| crystal | symmetry | case | expt. | method | result |
|---|---|---|---|---|---|
| rock-salt PbSe | Fm-3m, #225 | - | band gap = 0.26 eV (rocksalt, direct) | GW (G0W0 from PBE) | theoretical energy gap 0.71 eV |
| orthorhombic Be3ZnO4 | Amm2, #38 | - | - | SevenNet-0 (machine-learned potential) | lowest zone-centre optic mode frequency (negative when imaginary) 100.5 cm⁻¹ |
| TiSnSe4 | - | two-dimensional (2D) nanosheet | - | PBE+SOC | density of electronic states g(E) within roughly 0.2 eV on either side of the Fermi level 0.204 states/eV per atom |
| orthorhombic Rb2NbPAs | Immm, #71 | in the Rb2VPAs lattice | - | DFT-PBE | D(EF) 1.765 states/eV per atom |